First-principles data

PBEsol gives Sn$_{2}$GeSiO$_{8}$ (I-4) a mean atomic volume of 10.1 Å³/atom.